compound & case & theory & remark & work function [eV] \\
\hline
WAsBr & 2D sheet, under an in-plane biaxial strain of -1% & GGA-PBEsol & - & 4.46 \\
C (carbon) & 2D sheet & SCAN & doubtful & 4.23 \\